| Crystal | Space group | Theory | Result |
|---|---|---|---|
| monoclinic MgSc₃C | C2/m, no. 12 | r2SCAN | Sc 3d partial density of states at the Fermi level per eV per Sc atom 0.79; C 2p partial density of states at the Fermi level per eV per C atom 0.082 |
| orthorhombic In₈Mg₃Ca₃ | Immm, no. 71 | r2SCAN | Ca 3d partial density of states at the Fermi level per eV per Ca atom 0.31; In 5s partial density of states at the Fermi level per eV per In atom 0.065; In 5p partial density of states at the Fermi level per eV per In atom 0.29 |
| V2Cr6Mn | C2/m | r2SCAN | V 3d partial density of states at the Fermi level per eV per V atom 0.71; Cr 3d partial density of states at the Fermi level per eV per Cr atom 0.21; Mn 3d partial density of states at the Fermi level per eV per Mn atom 0.19 |
| tetragonal Pd₆VTa | P4/mmm, no. 123 | r2SCAN | Ta 5d partial density of states at the Fermi level per eV per Ta atom 0.51; V 3d partial density of states at the Fermi level per eV per V atom 1.02; Pd 4d partial density of states at the Fermi level per eV per Pd atom 0.11 |